We ran HSE06 on Be on Mo's site in 2H-MoSe2 in P63/mmc and found that its highest stable charge is 0.00 e and its lowest stable charge is -2 e. We ran HSE06 on V_O–S complex near the a-Al2O3/a-InGaZnO4 interface (0.6 Å into the a-Al2O3 from interface 1) (remark: one site in one model; a lower structure may be missing; the passivant doesn't stay bonded at the defect; includes a wider rearrangement of the stack; an unsure charge correction; its depth differs with its charge; not checked against measurements) and found that its binding energy (positive if bound) relative to a free S atom (Fermi level at the VBM of amorphous InGaZnO4) is 6.93 eV. We ran r²SCAN on an added Na atom in AlCTa2 in #194 (occupying an Al site after displacing its Al atom) and found that its magnetic moment of Na is 0 μB, its relaxation volume is 15.6 Å³, its shortest Na-Al distance is 2.29 Å and its shortest Na-Ta distance is 2.62 Å. When 2H-WSe2 (P63/mmc) with 6.25% of the Se atoms replaced by Br (2.0×10²¹ cm⁻³) (non-SOC calculation, bulk layered phase, ordered array of charge-neutral dopants, undoped lattice constants from r2SCAN+rVV10) is calculated with r²SCAN on r²SCAN+rVV10 geometries (remark: not checked against measurements), the energy of the conduction valley at 0.25 of the way from K to H relative to the band edge (undoped host) is 0.255 eV, the change on doping in the energy of the conduction valley at 0.25 of the way from K to H relative to the band edge is 0.244 eV, the depth of the valence valley at K below the valence band edge (undoped host) is 0.225 eV and the change on doping in the depth of the valence valley at K below the valence band edge is -0.051 eV. When an O atom (neighbours Ga at 1.84 Å (which has 4 O), In at 2.13 Å (5 O), In at 2.18 Å (6 O); 2.51 Å from the defect) at an O vacancy (charge 0; the missing O was bonded to 1 In and 2 Ga; nearest metals Ga at 1.5 Å, Ga at 1.7 Å, In at 2.2 Å, Ga at 3.5 Å and Ga at 3.6 Å) in amorphous indium gallium oxide with an atomic In:Ga ratio of 1:5 (spectrum broadened by 1 eV, photon energies calibrated using the experimental ZnO peak) is calculated with r²SCAN with a full core hole (remark: not checked against measurements; a learned potential made the glass), the peak cross-section of the O K-edge absorption (1st of 3 peaks) is 1.35 Mb, the peak cross-section of the O K-edge absorption (2nd of 3 peaks) is 0.79 Mb and the peak cross-section of the O K-edge absorption (3rd of 3 peaks) is 0.70 Mb. We ran HSE06 on r²SCAN geometries on 4H-SiC (P63mc) at a substitutional V doping level of 7.6×10²⁰/cm³ (1.56% of Si lattice sites) (dopants: neutral and periodic, site: quasi-cubic, neighbors: 4 C, lattice: undoped r2SCAN, site symmetry: m, SOC: off) (remark: not checked against measurements; another form is close in energy, and other methods may prefer it) and found that its mean energy of the lowest majority-spin V d level in the conduction band (above the valence band edge) is 3.34 eV, its bottom of the lowest majority-spin V d level in the conduction band (above the valence band edge) is 3.13 eV, its top of the lowest majority-spin V d level in the conduction band (above the valence band edge) is 3.62 eV, its filling of the lowest majority-spin V d level in the conduction band is 0.0 % and its share on V of the lowest majority-spin V d level in the conduction band is 50 %. When a fluorine-on-oxygen substitution in bixbyite yttrium oxide (total magnetization (μB): 1 for q = 0, 0 for q = -1, metastable minimum for q = 0) is calculated with r²SCAN + one-dimensional multiphonon theory with HSE06 coupling (remark: it has rearranged away from the named sites; such values missed their lab check badly, and real capture can be far faster), the direct multiphonon capture cross-section at 300 K (electron capture at charge 0) is 7.6e-14 cm². When an In atom (bonded to 5 O; 3.17 Å from the defect) at interstitial H (charge -1; as a hydroxyl; nearest metals Zn at 2.4 Å, Zn at 2.5 Å, Zn at 2.7 Å, Zn at 2.8 Å and In at 2.8 Å) in amorphous indium zinc oxide with an atomic In:Zn ratio of 1:5 is calculated with LAK on r²SCAN geometries (remark: such values missed their lab check, which had only other elements; a learned potential made the glass; it may ionize in a larger cell; metals trap two of the electrons, and in HSE06 such forms are almost never as stable as charge +1; includes a lasting rearrangement of the glass), the quadrupole coupling C_Q of ¹¹⁵In is -215 MHz. We ran r²SCAN on interstitial I in TiSi in Pnma (another low site, I takes a site of Si and pushes that atom out, I next to 7 Ti and 4 Si, host Si displaced off the lattice sites, 0.10 Å from the nearest ideal Si site) (remark: rough, from a coarse k-mesh) and found that its relaxation volume is 33.4 Å³. We ran PBEsol on the band of the O-H stretch of weakly hydrogen-bonded OH bonded to two La (mixed with the O-H stretch of OH bonded to three La; one mode per cell) on hydroxylated h-La2O3(0001) slab carrying 10.0 OH groups per nm² (cell area 1.2 nm²) (remark: one of several forms of this termination) and found that its mean length of the stretching bonds is 0.973 Å. We ran PBEsol on Ru at the Ir/β-Si3N4 coincidence phase boundary, (111) plane of Ir against (0001) plane of β-Si3N4 (one solute atom per 1.60 nm², with Si3N4 strained 3.2% and 3.2% to fit a 25:3 surface-cell match at 30° rotation) (remark: not checked against measurements; an idealized interface, with no sites tried inside the Si3N4) and found that its segregation energy from a substitutional site in bulk Ir (negative if bound) (most stable site) is -0.07 eV. We ran optB86b-vdW on a stack of α-In2Se3 (fourfold side down), α-In2Se3 (fourfold side up) and α-In2Se3 (fourfold side down) (bottom to top) in AbBcA CbAaC BcCaB stacking (sites lettered from the bottom, anions in capitals) (remark: not checked against measurements; sensitive to the choice of valence shells) and found that its interlayer binding energy (per interface) is 19.45 meV/Å². When the reaction La(dmae)* + 2 Cl* → La vacancy + LaCl2(dmae)(g) (dmae = 2-dimethylaminoethoxide) at a top La atom (originally bonded to 8 Cl) on LaCl3(10-10) surface (1.96 nm² surface cell) is calculated with rev-vdW-DF2//r²SCAN+rVV10 (remark: not checked against measurements), the desorption energy of the etch product is 4.40 eV. When a scandium-on-zinc substitution in sphalerite zinc selenide (charge state +1) is calculated with r²SCAN, the Bader charge of Se (mean over 4 atoms 2.6 Å from the defect's centre) is -0.95 e and the Bader charge of Zn (mean over 12 atoms 4.1 Å from the defect's centre) is 0.80 e. When a vacant sulfur site in zincblende zinc sulfide (spin magnetic moments of 0 and 1 μB in charge states 0 and -1, respectively) is calculated with r²SCAN + one-dimensional multiphonon theory with HSE06 coupling (remark: other routes probably dominate; such values missed their lab check badly, and real capture can be far faster), the direct multiphonon capture cross-section at 300 K (electron capture at charge 0) is 3.1e-19 cm². When W impurity in molybdenum monocarbide in #187 (Δμi ≤ 0 and vacancy E_f ≥ 0 as the only bounds on the rich limits, no limits from other compounds) is calculated with PBEsol on r²SCAN geometries (remark: the same calculation in r2SCAN missed its lab check), the equilibrium activation energy of diffusion by Mo vacancies, from its most stable site (Mo-rich) is 9.79 eV and the equilibrium activation energy of diffusion by Mo vacancies, from its most stable site (C-rich) is 9.34 eV. We ran r²SCAN on diffusion of the interstitial N in bulk tetragonal WSi2 (remark: this method missed its lab check) and found that its migration barrier is 0.89 eV. We ran HSEsol on La on Hf's site next to P on Si's site in HfSiO4 in I41/amd (in its lowest form at each charge) (remark: the supercell may bias an open shell's anisotropy; not checked against measurements) and found that its lowest principal value of the elastic dipole (positive if it expands the crystal) (charge +1, Fermi level at the valence band top) is 19.4 eV, its middle principal value of the elastic dipole (positive if it expands the crystal) (charge +1, Fermi level at the valence band top) is 20.3 eV and its highest principal value of the elastic dipole (positive if it expands the crystal) (charge +1, Fermi level at the valence band top) is 23.9 eV. When the reaction N-H* + N-Mg(C5H5)* → (N)2Mg* + CpH (later ligand exchange; following N-H* + MgCp2 → N-Mg(C5H5)* + CpH; the grafted Mg is bonded to one N and two NH2 of the surface) on β-Si3N4(0001) with NH2 at 6.0 × 10¹⁴ cm⁻² and NH at 6.0 × 10¹⁴ cm⁻² (1.50 nm² supercell) is calculated with r²SCAN+rVV10, the theoretical gap of the thin slab with its surface states (after the step, with any gaseous product gone) is 3.12 eV. We ran RPBE on r²SCAN geometries on one impact of a neutral 25 eV Ar atom on α-cristobalite SiO2(101) with 4.9 F per nm² (incident along the normal, on a line that passes 0.67 Å from F 0.9 Å above the top and 1.21 Å from Si 0.6 Å below the top, slab at 0 K, at the moment of the greatest force on the projectile) (remark: not checked against measurements; one trajectory, not a mean) and found that its potential energy (relative to the slab at rest and the projectile far away) is 9.36 eV. We ran rev-vdW-DF2 on surface-bound CH3CH(CH3)NCCH3 on aluminum-terminated Ni2Al3(10-11) (remark: this method missed its lab check) and found that its formation energy (against CH4(g), NH3(g) and H2(g)) is 2.74 eV. When Zr(NEtMe)4 adsorbed on fluorinated rutile SnO2(110), with 4.7 terminal F and 4.7 bridging F per nm² (molecular adsorption, coverage 0.58 nm⁻²) is calculated with r²SCAN+rVV10 (remark: a lower structure may have been missed; at best metastable, as a reacted form is lower in r2SCAN+rVV10), the net Bader charge on the adsorbate is 1.80 e, the vacuum level shift on adsorption is -3.65 eV and the magnitude of the adsorbate's Hirshfeld spin moment is 1.94 μB. When SiH4* → SiH3* + H* on Rh(111) precovered with 11.9 F/nm² (surface cell area 1.01 nm²) is calculated with r²SCAN+rVV10//rev-vdW-DF2 (remark: the same calculation in rev-vdW-DF2 missed its lab check on clean surfaces' barriers; the slab's lower magnetic state isn't used; the top lies below the separated reactants or products), the energy of the transition state relative to the gas-phase reactant is -0.68 eV. We ran DD-PBE0 on HSE06 geometries on Ca on Ga's site next to interstitial Li in wurtzite GaN in P63mc (charge +1, spin 1/2, about Cs symmetry, nucleus: N with 3 Ga at 1.96 to 2.00 Å and 1 Ca at 2.17 Å, with the most spin) and found that its isotropic ¹⁴N hyperfine coupling a is 30.0 MHz, its axial ¹⁴N hyperfine coupling b (A∥ = a + 2b) is 34.7 MHz, its quadrupole coupling eQVzz/h of ¹⁴N is 3.43 MHz and its net spin on the atom (in its Voronoi cell) is 0.722 electrons. When TiO2 (anatase) with mixed substitutional and interstitial Zn doping (1 in place of Ti and 1 interstitial per 16 f.u.) (lowest-energy arrangement from the search, unstressed, space group Pmm2 (No. 25), ideal-anatase axes a ≤ b, single-domain, T = 0 K, strain held fixed) is calculated with r²SCAN+rVV10 with PBEsol's Born charges and ε∞ (remark: this method missed its lab check; functionals give different space groups; the cell is polar, so this may be a frozen ferroelectric's response), the permittivity between fields of ±1 MV/cm (along a) is 80.2, the polarization induced by 1 MV/cm (along a) is 7.01 μC/cm² and the energy density stored at 1 MV/cm (along a) is 2.99 J/cm³. When a Ge dangling bond back-bonded to three Si atoms near the SiO2/relaxed Si0.75Ge0.25(001) interface (0.5 Å into the Si0.75Ge0.25 from interface 2, total charge 0, reaction: Ge• + HCl → Ge-Cl + H) is calculated with r²SCAN+rVV10 + transition-state theory with a kT/h prefactor (remark: one path at one site in one model; the released atom ends up bonded, not free; not checked against measurements), the log10 of the zero-point-corrected forward rate per second (at 125 °C) is 2.9, the log10 of the zero-point-corrected forward rate per second (at 400 °C) is 7.2, the log10 of the zero-point-corrected reverse rate per second (at 125 °C) is 3.7 and the log10 of the zero-point-corrected reverse rate per second (at 400 °C) is 7.7. When an aluminum-on-germanium substitution paired with the hydrogen interstitial in alpha-quartz germanium dioxide in #152 (charge +1, spin 1/2, about C1 symmetry, nucleus: Ge with 4 O at 1.73 to 1.74 Å, 3.56 Å from the atom with the most spin) is calculated with DD-PBE0 on HSE06 geometries (remark: HSE06, which gave the structure, may spread the hole too far), the quadrupole coupling eQVzz/h of ⁷³Ge is -9.19 MHz and the net spin on the atom (in its Voronoi cell) is -0.001 electrons. We ran r²SCAN on a Zn atom (bonded to 4 O; to 5 O without the defect; 2.44 Å from the defect) at an O vacancy (charge +2; the missing O was bonded to 1 In, 2 Ga and 1 Zn; nearest metals In at 2.3 Å, Zn at 2.4 Å, Ga at 2.6 Å, Ga at 2.7 Å and Ga at 3.1 Å) in In-Ga-Zn oxide (amorphous, 3:2:1 metal atomic ratio) (remark: such values missed their lab check; a learned potential made the glass) and found that its quadrupole coupling C_Q of ⁶⁷Zn is -22.9 MHz and its field-gradient asymmetry η is 0.75. We ran HSE06+D3(BJ) on a Se vacancy near the interface of a-Al2O3 on single-layer WSe2 (1.6 Å from interface 1 in monolayer WSe2) (remark: one site in one model; shallow levels aren't counted; includes a wider rearrangement of the stack) and found that its stable charge with the Fermi level at the VBM of monolayer WSe2 is 0.00 e and its stable charge with the Fermi level at the CBM of monolayer WSe2 is -1 e. We ran r²SCAN on an O atom (bonded to 3 In; 2.56 Å from the defect) at an O vacancy (charge +2; the missing O was bonded to 4 In; nearest metals In at 2.2 Å, In at 2.4 Å, In at 2.7 Å, In at 2.7 Å and In at 3.3 Å) in amorphous indium gallium oxide with an atomic In:Ga ratio of 3:1 (remark: such values missed their lab check; a learned potential made the glass; includes a lasting rearrangement of the glass) and found that its quadrupole coupling C_Q of ¹⁷O is 5.23 MHz and its field-gradient asymmetry η is 0.03. We ran PBEsol on r²SCAN+rVV10 geometries on a free-standing (111) film of 6 cation layers cut from polar orthorhombic (Pca21) ZrO2 (polar axis c, with 1 × (OH⁻ added on the positive face and H⁺ added on the negative face), doped with 1 Sr for Zr and 1 O vacancy per 46 Å² cell, dopants in the outermost cation layer at the polarization's negative face) (remark: not checked against measurements; includes a lasting rearrangement of the host; sensitive to the arrangement of H) and found that its change on doping in the vacuum-level step (polarization's positive face minus polarization's negative face) is 0.73 eV. We ran DD-r²SCAN on Cu on Zr's site in monoclinic ZrO2 in P21/c (net spin 2 μB at charge +1 and 1 μB at charge 0) (remark: the same atoms are lower as another defect; from an extrapolated curve; such values missed their lab check) and found that its relaxation energy (charge +1, from the geometry of charge 0) is 1.07 eV and its Huang Rhys factor (charge +1, from the geometry of charge 0) is 31.